Q: What does r2SCAN give for an In atom (bonded to 6 O; 3.05 Å from the defect) at interstitial H (charge -1; as a hydroxyl; nearest metals Ga at 2.7 Å, In at 2.8 Å, In at 2.8 Å, Zn at 2.9 Å and In at 2.9 Å) in amorphous InGaZnO4 (remark: such values missed their lab check, which had only other elements; a learned potential made the glass; it may ionize in a larger cell; metals trap two of the electrons, and in HSE06 such forms are almost never as stable as charge +1; the sign means little, as η is near 1)?
A: The quadrupole coupling C_Q of ¹¹⁵In is 164 MHz and the field-gradient asymmetry η is 0.96.